Calculated properties

PBE+D3(BJ) run on Ga2TeSe (space group Cm, No. 8), free-standing 2D crystal, 2-layer-thick film (remark: doubtful) finished: IP = 5.29 eV
PBE+D3(BJ) run on BiSbSTe2 (space group R3m), sheet, 3 layers (remark: doubtful) finished: IP = 4.04 eV
DFT-LDA run on GaBi (gallium bismuthide), (110) slab, film thickness ~9 Å finished: IP = 4.29 eV
HSE06@PBE run on CdZnSe2 (space group P3m1, No. 156), (11-20) slab, 4.2 Å thick finished: IP = 6.66 eV
GGA-PBEsol run on Si (silicon), (111) slab, 6.3 Å film with H-terminated surfaces finished: IP = 4.89 eV
GGA-PBEsol run on GeSb2Te4 (GST124), neutral missing Te atom (next to 3 Ge and 3 Sb) in a sheet, 28-atom supercell (remark: doubtful) finished: IP = 4.50 eV
HSE06@PBE run on AsPTe3 (space group C2/m, No. 12), free-standing 2D crystal, 3-layer-thick film finished: IP = 4.67 eV
HSE06@PBE run on GeSiO4 (space group C2221), (110) surface, 5.1 Å film finished: IP = 9.83 eV
HSE06@PBE run on BiSbTe3 (space group R3m, No. 160), free-standing 2D crystal, 2-layer-thick film (remark: doubtful) finished: IP = 4.93 eV
r2SCAN+rVV10 run on SnGe3 (space group R3m), (11-20) surface, 8.3 Å film, hydrogen-capped finished: IP = 4.57 eV
GGA-PBE run on Ga3Al2P5 (space group R3m, No. 160), (11-20) slab, 3.9 Å thick finished: IP = 5.76 eV
DFT-LDA run on monoclinic hafnium oxide, (001) slab, 7.9 Å thick finished: IP = 7.55 eV
r²SCAN run on InAlPSb (space group R3m, No. 160), (11-20) slab, 6.5 Å thick finished: IP = 5.31 eV
revTPSS run on ScLuO3, (001) slab, thickness t ≈ 12 Å (ordered-cell indices) finished: IP = 6.05 eV
WC run on In2NP (space group Pmc21, No. 26), (110) slab, 10.0 Å thick finished: IP = 5.11 eV
PBE+D3 run on CsSrCl3 (cesium strontium chloride) (space group Cmcm, No. 63), (110) slab, 16.5 Å thick finished: IP = 6.45 eV
GGA-PBEsol run on Pb5Se2Te3 (space group C2/m, No. 12), (010) slab, 12.6 Å thick finished: IP = 4.51 eV
DFT-LDA run on columbite titanium dioxide, (100) slab, 4.6 Å thick finished: IP = 8.06 eV [experiment: TiO2 (phase not stated): ionisation energy = 7.3 eV]
vdW-DF2 run on InGaN2 (space group Cm, No. 8), (010) slab, 8.4 Å thick finished: IP = 5.70 eV
GGA-PBE run on MoSSe (space group P-3m1, No. 164), free-standing 2D crystal, 3-layer-thick film (remark: doubtful) finished: IP = 4.64 eV
GGA-PBEsol run on wurtzite silicon carbide, (10-10) slab, 10.7 Å film with H-terminated surfaces finished: IP = 4.93 eV
DFT-LDA run on MgTiO3 (space group C2/m), (001) surface, 11.8 Å film finished: IP = 8.38 eV
PBE0@PBE run on zinc blende SiGe, (110) slab, 9.9 Å film with H-terminated surfaces finished: IP = 5.26 eV
r²SCAN run on KCl (potassium chloride), (110) slab, ≈8 Å thick, K → Rb substitution at the outermost K sites finished: IP = 5.59 eV
GGA-PBE run on α-sodium cobalt oxide, (11-20) slab, 8.7 Å thick finished: IP = 3.13 eV
GGA-PBEsol run on Cd3SSe2 (space group Imm2, No. 44), (100) slab, 6.5 Å thick finished: IP = 5.75 eV
DFT-LDA run on GaAl2P3 (space group P3m1, No. 156), (11-20) slab, 7.7 Å thick finished: IP = 5.79 eV
DFT-LDA run on zinc blende cadmium selenide, (110) slab, 10.8 Å thick finished: IP = 5.85 eV [experiment: CdSe (phase not stated): ionisation energy = 6.62 eV (single crystal, (110) face, 1x1 surface)]
rSCAN run on antifluorite magnesium germanide (space group Fm-3m, No. 225), (111) slab, 7.4 Å thick finished: IP = 3.52 eV
GGA-PBEsol run on Na2ZnSnO4 (space group C2/m), (010) surface, 7.9 Å film finished: IP = 4.47 eV
r²SCAN run on Zr3PtSeS7, sheet finished: IP = 6.48 eV
r²SCAN run on double perovskite BYNO, (110) slab, 9.0 Å thick finished: IP = 5.50 eV